β-BiI (C2/m, no. 12)
functional: PBE+D3(BJ)
distance from iodine to the closest atom in its first coordination shell: 3.112 angstrom
first-shell I bond distance (max.): 3.128 angstrom